{"formula": "monoclinic PdPt5", "sg": "#12", "case": "-1.5% uniaxial strain along [010]", "xc": "CHGNet 0.3.0 (machine-learned potential)", "cell volume per atom [Å3/atom]": 15.6}
{"formula": "orthorhombic NaCuS", "sg": "#63", "xc": "r2SCAN", "remark": "doubtful: it includes the strain energy of another functional's geometry", "formation enthalpy [eV atom⁻¹]": -0.81}